[r2SCAN+rVV10] bare amorphous HfO2 substrate, reaction Ru(tmm)(CO)3 → RuC7H6O3* (in which its C bonds to the surface's O; Ru(tmm)(CO)3 = tricarbonyl(trimethylenemethane)ruthenium), slab cell with a surface area of 1.19 nm² (remark: not checked against measurements; one patch of a glass that a learned potential made): reaction energy (from the separated reactants to the adsorbed products) = -1.52 eV
[r2SCAN+rVV10] bare Pt(111) slab, reaction Ru(dmpd)2 → C14H21Ru* + H* (by C-H scission; Ru(dmpd)2 = bis(2,4-dimethylpentadienyl)ruthenium), slab cell with a surface area of 1.07 nm² (remark: not checked against measurements; its electronic state is in doubt): reaction energy (from the separated reactants to the adsorbed products) = -2.48 eV
[rev-vdW-DF2//r2SCAN+rVV10] bare tetragonal W2N(001), β-Mo2N-type, reaction Hf(NMe2)4 → C8H23HfN4* + H* (by C-H scission, on the surface's metal atoms; Hf(NMe2)4 = tetrakis(dimethylamido)hafnium), slab cell with a surface area of 1.46 nm² (remark: not checked against measurements; its electronic state is in doubt; the slab has a lower form): reaction energy (from the separated reactants to the adsorbed products, with the surface annealed) = -4.80 eV
[r2SCAN+rVV10] hydroxylated hexagonal La2O3(0001) (10.0 OH/nm²), reaction HfCl4 → HfCl3* + Cl* at a full inhibitor layer of butanethiol (bound by BuSH + OH* → C4H9S* + H2O; 5.8 per nm²), less one molecule per cell,, slab cell with a surface area of 1.20 nm² (remark: not checked against measurements; other bonds change too; the inhibitors move aside, over an unknown barrier; the slab has a lower form; the surface has many forms, and lower ones may exist): reaction energy (from the separated reactants to the adsorbed products) = -1.46 eV
[optB88-vdW//r2SCAN+rVV10] bare TiN(100) surface, reaction Ru(tmm)(CO)3 → Ru(tmm)(CO)2* + CO* (Ru(tmm)(CO)3 = tricarbonyl(trimethylenemethane)ruthenium) at a full inhibitor layer of iodoethane (bound by EtI → C2H5* + I*; 1.7 per nm²), less one molecule per cell,, slab cell with a surface area of 1.78 nm² (remark: not checked against measurements): reaction energy (from the separated reactants to the adsorbed products) = -1.60 eV
[r2SCAN+rVV10] bare Cu(111) slab, reaction Ta(NtBu)(NMe2)3 → C10H26N4Ta* + H* (by C-H scission; Ta(NtBu)(NMe2)3 = (tert-butylimido)tris(dimethylamido)tantalum) at a full inhibitor layer of butanethiol (bound by BuSH → C4H9S* + ½ H2; 6.1 per nm²), less one molecule per cell,, slab cell with a surface area of 1.48 nm² (remark: not checked against measurements; a product has no bond to the surface, and might desorb; a surface atom is drawn up, over an unknown barrier): reaction energy (from the separated reactants to the adsorbed products) = 1.20 eV
[optB88-vdW//r2SCAN+rVV10] amorphous Si3N4 with 4.3 NH2 and 4.3 NH per nm², reaction N-H* + Ru(EtCp)(NC4H4) → N-Ru(EtCp)* + pyrrole (Ru(EtCp)(NC4H4) = (ethylcyclopentadienyl)(pyrrolyl)ruthenium), 1.16 nm² cell (remark: not checked against measurements; its edge-sharing tetrahedra may be unusually reactive; one patch of a glass that a learned potential made; the slab has a lower form): reaction energy (from the separated reactants to the separated products, with the surface annealed) = 0.47 eV
[rev-vdW-DF2//r2SCAN+rVV10] bare Ru(0001) slab, reaction [C4H11O3Si]H* + Hf(NMe2)4 → [C4H11O3Si]Hf(NMe2)3* + HNMe2 (Hf(NMe2)4 = tetrakis(dimethylamido)hafnium) at a full inhibitor layer of butyltrihydroxysilane (bound by Si(nBu)(OH)3 → SiC4H11O3* + ½ H2; 5.1 per nm²), slab cell with a surface area of 1.57 nm² (remark: not checked against measurements; a product has no bond to the surface, and might desorb): reaction energy (from the separated reactants to the adsorbed products) = 0.67 eV
[r2SCAN+rVV10] Cu2O(100) with 5.6 bridging OH per nm² (a model of copper's native oxide), reaction Ru(cymene)(chd) → C16H21Ru* + H* (by C-H scission, and then H2O leaves to the gas, taking the surface's OH with it; Ru(cymene)(chd) = (1,3-cyclohexadiene)(p-cymene)ruthenium), 1.43 nm² cell (remark: not checked against measurements): reaction energy (from the separated reactants to the separated products) = -0.72 eV
[r2SCAN+rVV10] bare W(110) slab, reaction Mo(MeCp)(CO)2(NO) → O* + C8H7MoNO2* (Mo(MeCp)(CO)2(NO) = dicarbonyl(methylcyclopentadienyl)(nitrosyl)molybdenum) at a full inhibitor layer of aniline (bound by aniline → C6H6N* + ½ H2; 2.7 per nm²), slab cell with a surface area of 1.48 nm² (remark: not checked against measurements; a product has no bond to the surface, and might desorb): reaction energy (from the separated reactants to the adsorbed products) = -2.69 eV
[r2SCAN+rVV10] bare Mo(110), reaction AlCl3 → AlCl* + Cl* + Cl* at a full inhibitor layer of (dimethylamino)trimethylsilane (bound by SiMe3(NMe2) → SiC5H14N* + ½ H2; 2.0 per nm²), 1.54 nm² cell (remark: not checked against measurements; the inhibitors move aside, over an unknown barrier): reaction energy (from the separated reactants to the adsorbed products) = -2.84 eV
[HSE06-D3(BJ)//r2SCAN+rVV10] OH-covered wurtzite CoO(0001) (5.7 bridging OH/nm²) as a model for the native oxide on Co, reaction MoO2Cl2 → MoO2Cl* + Cl* at a full inhibitor layer of 3-hexyne (bound by hexyne + H* → C6H11*; 2.8 per nm²), less one molecule per cell,, slab cell with a surface area of 1.40 nm² (remark: not checked against measurements; a surface atom is drawn up, over an unknown barrier; the reference layer relaxed to a lower form): reaction energy (from the separated reactants to the adsorbed products) = -2.43 eV
[optB88-vdW//r2SCAN+rVV10] 2×1-reconstructed Si(100) with both atoms of each dimer terminated by one H apiece, reaction Si-H* + Ru(tmm)(CO)3 → Si-Ru(CO)3(tmm·H)* (Ru(tmm)(CO)3 = tricarbonyl(trimethylenemethane)ruthenium), slab cell with a surface area of 1.18 nm² (remark: not checked against measurements): reaction energy (from the separated reactants to the adsorbed products, with the surface annealed) = -1.55 eV
[ωB97M-V//r2SCAN+rVV10] a-Al2O3 (7.2 OH/nm²), reaction O-H* + MoO2(acac)2 → O-MoO2(acac)* + Hacac (MoO2(acac)2 = bis(acetylacetonato)dioxomolybdenum) at a full inhibitor layer of bis(dimethylamino)dimethylsilane (bound by SiMe2(NMe2)2 + H* → SiC4H12N* + C2H7N; 1.8 per nm²), less one molecule per cell,, slab cell with a surface area of 1.11 nm² (remark: not checked against measurements; one patch of a glass that a learned potential made; the slab has a lower form): reaction energy (from the separated reactants to the adsorbed products) = -1.65 eV, reaction energy (from the separated reactants to the separated products) = -0.74 eV
[optB88-vdW//r2SCAN+rVV10] a-SiO2 (4.1 OH/nm²), reaction AlH3(NMe3) → AlH3* + NMe3 (AlH3(NMe3) = trihydrido(trimethylamine)aluminium) at a full inhibitor layer of (dimethylamino)trimethylsilane (bound by SiMe3(NMe2) + H* → SiC3H9* + C2H7N; 2.8 per nm²), slab cell with a surface area of 1.45 nm² (remark: not checked against measurements; one patch of a glass that a learned potential made; the slab has a lower form): reaction energy (from the separated reactants to the separated products) = 0.55 eV
[optB88-vdW//r2SCAN+rVV10] bare Ir(111) slab, reaction Ru(EtCp)2 → Ru(EtCp)* + EtCp* (Ru(EtCp)2 = bis(ethylcyclopentadienyl)ruthenium), slab cell with a surface area of 1.02 nm² (remark: not checked against measurements): reaction energy (from the separated reactants to the adsorbed products, with the surface annealed) = -2.93 eV
[HSE06-D3(BJ)//r2SCAN+rVV10] Mo native oxide, modeled as a-MoO3 with 4.1 OH/nm², reaction O-H* + Ru(EtCp)2 → O-Ru(EtCp)* + EtCpH (Ru(EtCp)2 = bis(ethylcyclopentadienyl)ruthenium) at a full inhibitor layer of aniline (bound by aniline + OH* → C6H6N* + H2O; 2.7 per nm²), slab cell with a surface area of 1.46 nm² (remark: not checked against measurements; a surface atom is drawn up, over an unknown barrier; one patch of a glass that a learned potential made): reaction energy (from the separated reactants to the adsorbed products) = 1.05 eV, reaction energy (from the separated reactants to the separated products) = 2.20 eV
[optB88-vdW//r2SCAN+rVV10] clean (001) surface of C54-TiSi2, reaction Ru(PhEt)(Et-chd) → Ru(PhEt)* + Et-chd* (with further changes of bonds; Ru(PhEt)(Et-chd) = (1-ethyl-1,4-cyclohexadiene)(ethylbenzene)ruthenium), slab cell with a surface area of 1.57 nm² (remark: not checked against measurements; other bonds change too; the slab has a lower form): reaction energy (from the separated reactants to the adsorbed products) = -3.41 eV
[ωB97M-V//r2SCAN+rVV10] hydroxylated monoclinic ZrO2(-111), with 4.5 bridging OH per nm², carrying the product of O-H* + MoCp2H2 → O-MoH2(C5H5)* + CpH, reaction MoH2(C5H5)* + H2 → MoH3(C5H5)* + H* (with that H on an atom that held the fragment), 1.33 nm² cell (remark: not checked against measurements): reaction energy (from the separated reactants to the adsorbed products) = -0.93 eV
[r2SCAN+rVV10] bare NiAl(110), reaction MoF6 → MoF5* + F*, 0.92 nm² cell (remark: not checked against measurements; other bonds change too): reaction energy (from the separated reactants to the adsorbed products, with the surface annealed) = -3.77 eV
[r2SCAN+rVV10] (0001)-oriented 4H-SiC whose topmost Si atoms each carry one OH, reaction O-H* + Mo(PhEt)2 → O-Mo(PhEt)(PhEt·H)* (Mo(PhEt)2 = bis(ethylbenzene)molybdenum), slab cell with a surface area of 0.98 nm² (remark: not checked against measurements; on the hexagonally stacked one of this polytype's two terraces; the path runs on past a lower product): reaction energy (from the separated reactants to the adsorbed products) = 1.24 eV
[r2SCAN+rVV10] bare TaN(100) (cubic, distorted), reaction SiMe2(NMe2)2 → C6H17N2Si* + H* (by C-H scission, with the H going to the surface's N; SiMe2(NMe2)2 = bis(dimethylamino)dimethylsilane), slab cell with a surface area of 1.54 nm² (remark: not checked against measurements; a structure isn't fully relaxed; the ideal slab's distortion is peculiar to this cell): reaction energy (from the separated reactants to the adsorbed products) = -2.21 eV
[rev-vdW-DF2//r2SCAN+rVV10] amorphous WO3 with 4.1 OH per nm² (a model of tungsten's native oxide), carrying the product of O-H* + Ru(tmm)(CO)3 → O-Ru(CO)3(tmm·H)*, reaction Ru(CO)3(tmm·H)* + H2 → Ru(CO)2(tmm·H)(H2)* + CO, slab cell with a surface area of 1.46 nm² (remark: not checked against measurements; one patch of a glass that a learned potential made): reaction energy (from the separated reactants to the separated products) = 1.56 eV